First-principles data

crystal, space group, theory, remark, result
Zr₄AgSi₄, C2/m, r2SCAN, "metallic, and in good metals electrons carry most of the heat", bulk-to-shear modulus ratio 1.55; longitudinal wave speed c_L 6.63 km/s; shear sound velocity 3.90 km/s; average speed of sound 4.33 km/s; Debye temperature θ_D 495 K; glass limit of κ_lat 1.2 W/(m K)
Ca₃Ag₂Zn₉, Immm, r2SCAN, -, elastic stiffness constant C44 27.5 GPa; elastic stiffness constant C55 31.3 GPa; elastic stiffness constant C66 41.8 GPa
Mg₂NiAl₃, P6₃/mmc, r2SCAN, -, average volume of magnesium atoms by Bader partitioning 6.3 Å3; average volume of nickel atoms by Bader partitioning 29.0 Å3; average volume of aluminum atoms by Bader partitioning 18.5 Å3
Ba₂Sc₂O₅, Pnma, r2SCAN, -, bulk elastic modulus 108 GPa
Hf₃Mn, Immm, r2SCAN, -, n(Hf 5d) per atom summed over filled states 3.1; centroid of the occupied Hf 5d PDOS (E_F = 0) -1.86 eV; n(Mn 3d) per atom summed over filled states 6.0; centroid of the occupied Mn 3d PDOS (E_F = 0) -1.29 eV
CaZnHf₂N₄, Cmcm, r2SCAN, -, bulk elastic modulus 171 GPa
Hf₅Cu₃, P4/mmm, r2SCAN, -, λ at the reflectance dip 620 nm; reflectance at the dip minimum 46 %
NaNiInCl₆, P3̄1c, HSE06, -, computed direct band gap 4.87 eV
La₅Pd₅Zn₂, C2/m, r2SCAN, -, volume 24 Å³/atom
La₂Pd₆P₃, P6̄2m, r2SCAN, -, formation energy -1.0 eV atom⁻¹
Bi₄(P₂Se₆)₃, P1̄, r²SCAN+rVV10, -, energy above the convex hull 0.0 meV per atom; cohesion energy 3.11 eV atom⁻¹; calculated density 5.45 g/cm³; DFT+SOC formation energy -0.208 eV atom⁻¹
Sr₂Mg₂Al₁₅, R3̄m, r2SCAN, -, "spectral width of the indefinite-permittivity range 0.00 eV; mean ε2 over 800–2500 nm (interband only, no Drude term) 81"
C₈H₁₈N₄O₆, P2₁/c, r²SCAN + SOC, -, energy separation of the spin-split valence bands 0.00 meV; α (VB spin splitting) 0.00 eV Å; spin-orbit-induced spin splitting in the conduction band 0.00 meV; SOC-induced spin-splitting parameter α (conduction band) 0.00 eV Å
C₁₄H₁₈BrNO₃, P1̄, r²SCAN+rVV10, -, volume 9 Å³/atom
Y₃IrPt₂In₃, P6̄2m, r2SCAN, -, perceptual lightness L* 73; redness (a*) 4; b* coordinate in CIELAB colour space -5; CIELAB chroma C* 6
YSn2Ge, P4/mmm, r2SCAN, -, optical reflectivity R at 450 nm 69 %; optical reflectivity R at 550 nm 71 %; optical reflectivity R at 633 nm 72 %; optical reflectivity R at 650 nm 73 %
CuUF₆, P1̄, r²SCAN+U, -, electric field gradient (EFG) V_zz at copper nuclei -19.3 ×10²¹ V/m²; η_Q(Cu) 0.13; magnitude of the Cu quadrupole coupling constant 103 MHz; Cu NQR frequency ν_NQR (highest line) 51.4 MHz
Rh₅Ir₂Zn, I4/mmm, r2SCAN, -, elastic stiffness constant C11 428 GPa; elastic stiffness constant C12 206 GPa; elastic stiffness constant C13 196 GPa; elastic stiffness constant C33 385 GPa; elastic stiffness constant C44 157 GPa; elastic stiffness constant C66 180 GPa
NbRuRhGa, I4̄m2, r2SCAN, -, N(E_F) 0.29 per eV per atom
V₄Co₂Ir₃, C2/m, r2SCAN, -, N(E_F) with SOC 0.82 per eV per atom; E_coh (SOC) 5.54 eV atom⁻¹
Sr2Fe2(PO4)3F2, P-1, r²SCAN+U, -, average volume of strontium atoms by Bader partitioning 17.2 Å3; average volume of iron atoms by Bader partitioning 7.3 Å3; average volume of phosphorus atoms by Bader partitioning 2.8 Å3; average volume of oxygen atoms by Bader partitioning 15.4 Å3; average volume of fluorine atoms by Bader partitioning 13.8 Å3
Pd3Au3InAl2, P-62m, r2SCAN, -, volume 16 Å³/atom
CaCu₂O₂, I4₁/amd, r2SCAN, -, average Bader charge of Ca 1.56 e; average Bader charge of Cu 0.51 e; average Bader charge of O -1.29 e
K₃GdSi₂O₇, P6₃/mcm, r2SCAN, -, effective density of states at the valence band edge at room temperature 8.9e+19 per cm³; splitting between the top valence band and the next same-spin band 0.00 eV; depth of the opposite-spin valence-band top below the VBM 0.03 eV